Within DFT-PBE, Ba2Ge in Fm-3m is found to have a calculated bandgap of 0.00 eV.
Within DFT-r2SCAN, Sm₂MnCrO₆ in P2₁/c, no. 14 (remark: 4f levels left out) is found to have a calculated bandgap of 0.30 eV.
PdAu₂O₄ in Immm, no. 71 was studied in DFT-HSE06, where its calculated bandgap equals 1.37 eV.
Li2CuRe3O12 in P-1 was studied in DFT-r2SCAN, where its calculated bandgap equals 2.08 eV.
Within DFT-HSE06, NbTe₂Br₆ in P-1, no. 2 is found to have a calculated bandgap of 1.40 eV.
kalicinite (potassium bicarbonate) was studied in DFT-HSE06, where its calculated bandgap equals 7.20 eV.
Within r2SCAN+rVV10, Rb₄BaU₃O₁₂ in R-3m, no. 166 is found to have a calculated bandgap of 2.25 eV.
GdPdGa₂ in Cmcm, no. 63 was studied in DFT-PBE, where its calculated bandgap equals 0.00 eV.
Within DFT-r2SCAN, silver hydrosulfide in P4₁, no. 76 is found to have a calculated bandgap of 2.28 eV.
potassium trifluoroargentate(II) in Pnma, no. 62 was studied in DFT-HSE06, where its calculated bandgap equals 1.36 eV.
SrLuCuS₃ in Cmcm, no. 63 was studied in DFT-HSE06, where its calculated bandgap equals 2.26 eV.
SrCuF₅ in C2/c, no. 15 was studied in DFT-HSE06, where its calculated bandgap equals 3.48 eV.
Rb₂(N₃)Br in P4/mbm, no. 127 was studied in DFT-HSE06, where its calculated bandgap equals 5.23 eV.
Within DFT-r2SCAN, bismuth oxyfluoride in Pbcm, no. 57 is found to have a calculated bandgap of 3.67 eV. As measured, BiOF (P4/nmm) has a band gap of 3.4 eV.
MgAl2ZrN4 in R-3m was studied in DFT-r2SCAN, where its calculated bandgap equals 2.05 eV.
Within r2SCAN+rVV10, Cs4BiSbCl12 in R-3m is found to have a calculated bandgap of 0.00 eV.
Within DFT-HSE06, potassium aluminum sulfate in P-3m1, no. 164 is found to have a calculated bandgap of 7.81 eV.
Within evGW0, NaBa2ReO6 in Fm-3m is found to have a calculated bandgap of 3.91 eV.
Within r2SCAN+U, Li₃Co₂O₅ in P-1, no. 2 is found to have a calculated bandgap of 1.42 eV.
X1-Pr₂SiO₅ was studied in DFT-r2SCAN (remark: 4f levels left out), where its calculated bandgap equals 5.24 eV.
Within DFT-HSE06, Ag₂SnBr₂F₄ in I4/mmm, no. 139 is found to have a calculated bandgap of 1.33 eV.
Within DFT-r2SCAN, Li₂PtP in P6₃/mmc, no. 194 is found to have a calculated bandgap of 0.00 eV.
AlSbO4 in Pnc2 was studied in DFT-r2SCAN, where its calculated bandgap equals 2.86 eV.
rubidium cadmium fluoride in Pm-3m, no. 221 was studied in r2SCAN+rVV10, where its calculated bandgap equals 3.91 eV.